[PBE] tungsten mononitride (WN), (11-20) film, ≈7 Å thick, W → Ta substitution at the outermost W sites: average nearest-neighbor distance ⟨dNN⟩ = 2.142 Å, thickness d from the bottommost to the topmost atom = 5.645 Å, nearest-neighbour separation between a substitutional atom and the host film = 2.102 Å
[r2SCAN] YScAl4N6 in Pm: mean interatomic distance between scandium and its 6 nearest neighbouring atoms = 2.273 Å, mean interatomic distance between aluminum and its 6 nearest neighbouring atoms = 2.149 Å
[PBEsol] chromic fluoride (CrF3) in R-3c, No. 167, neutral hydrogen at an interstitial site, Cr-rich case, periodic cell with 32 atoms: defect formation enthalpy ΔHf = 1.12 eV
[PBEsol] SnPbSi2Ge4 in Fmm2, No. 42: average volume per atom = 25.4 Å^3/atom